Simulation summary

We ran HSE06 on the (001) surface plane of Ga₂NbV₂ (#12) (film 14.5 angstroms in thickness) (remark: doubtful: the cells may be in different spin or electronic states, so their differences needn't come from the stated change) and found that its density of states within about 0.2 eV of the Fermi energy is 0.467 states/eV per atom.